DFT results

According to optB86b-vdW on r²SCAN geometries, Mo-site La (La_Mo) in MoN [Pnma] (remark: not checked against measurements; the perfect host can distort, which makes this less sure) has a solution energy of La relative to bulk La and bulk Mo of 1.68 eV.